6-atom Fe cluster on β-Si₃N₄(10-10) with 4.5 NH₂ and 4.5 NH per nm², lowest-lying isomer found, unreacted with the support / r2SCAN+rVV10 (remark: this method missed its lab check) / formation energy per atom relative to the bulk metal 1.97 eV / per-atom atomization energy of the supported cluster, to free atoms and the bare surface 2.92 eV
a 6-atom Co cluster on monolayer MoTe2, lowest form found, unreacted with the surface / r2SCAN+rVV10 (remark: this method missed its lab check; an atom lies within the surface; a larger cell may hold a lower, longer shape; rests on an intact structure that is metastable against reacting with the surface; the reference is hcp Co, though this method puts fcc lower) / formation energy per atom relative to the bulk metal 1.96 eV